Simulation summary

Bi3Se3O in P63/m by PBEsol (remark: without LO-TO splitting) -> top zone-centre optical mode 417 cm⁻¹
BiCdSb in P3m1, (11-20) facet, 10.6 Å thin film by LDA -> electron work function 4.56 eV